ScVC₂ (R-3m, #166) / revPBE / electronic DOS in a window of about ±0.4 eV centered on the Fermi energy 0.258 states/eV per atom
Hf₃ZrN₄ (Imm2, #44), (100) facet, film 4.7 angstroms in thickness / r2SCAN+rVV10 / electronic DOS in a window of about ±0.2 eV centered on the Fermi energy 0.625 states/eV per atom
NaS₂ (sodium tetrasulfide) (I-42d, #122), neutral vacant sodium site (6-fold site), 24-atom simulation cell / PBEsol+D3(BJ) (remark: doubtful: the moment doesn't fit the electron count, so bands are partly filled on this k-mesh) / net spin magnetic moment per cell 0.515 μ_B / maximum site-projected spin moment 0.048 μ_B
TaSnS₂Se₂ (Pm, #6), freestanding sheet, layer count 1 / DFT-LDA / electronic DOS in a window of about ±0.2 eV centered on the Fermi energy 0.432 states/eV per atom
CrSi (chromium monosilicide) (P2₁3, #198) / DFT-LDA / net spin moment 0.0 μB per atom
Pb6SSe3Te2 (P3m1), neutral Cu interstitial, 48-atom cell, from the pure elements / SevenNet-0 (machine-learned potential) / formation energy 0.5 eV
Pb4SSe3 (R-3m), As substituting for Se (site 1 of 2), 1 in 12 / GGA-PBEsol / substitution energy E_sub 1.5 eV
HgIn₂ (I4/mmm, #139) / GGA-PBEsol / lattice constant a 3.419 Å / lattice constant c 12.59 Å / density ρ 9.707 g/cm³ / mean nearest-neighbour distance 3.162 Å / shortest nearest-neighbor distance 3.162 Å
SiGe (Pmma, #51), neutral silicon-on-germanium antisite defect, in-plane biaxial strain of -1.2%, (100) orientation (pseudocubic {110}), 32-atom simulation cell, Si-rich growth conditions / SevenNet-0 (machine-learned potential) / formation energy 0.0 eV
WMoS₂Se₂ (P-6m2, #187), chromium substitutional on molybdenum, on 1 of 4 sublattice sites / GGA-PBE (remark: doubtful: it includes the strain energy of another functional's geometry) / substitution energy E_sub 1.0 eV
La₂GeBr₂ (R-3m, #166), freestanding sheet, 2 ML / r2SCAN+rVV10 / theoretical direct gap Eg,dir 0.670 eV
phi-AgIn2 (I4/mcm), (101) surface, 4.3 Å film / revPBE / WF 4.0 eV
LiCa₄B₃N₆ (Im-3m, #229) / GGA-PBEsol / ε(0) 14
α-zirconium (P6₃/mmc, #194), neutral hydrogen interstitial, 36-atom simulation cell / GGA-PBEsol / largest atomic shift in the host crystal 0.033 Å
PdNi (R-3m), (10-11) surface, 7.0 Å film / GGA-PBE / mean nearest-neighbour distance 2.498 Å / slab thickness d between the centres of the outermost atoms 6.258 Å / shortest nearest-neighbor distance 2.402 Å
FeTi₂P₂Cl₂ (P1, #1), selenium substitutional on phosphorus (4-fold site), on 1 of 8 sublattice sites / GGA-PBEsol / electronic DOS in a window of about ±0.4 eV centered on the Fermi energy 0.699 states/eV per atom / degree of spin polarisation around EF -11.49 % / net spin magnetic moment per cell 5.509 μ_B / maximum site-projected spin moment 1.539 μ_B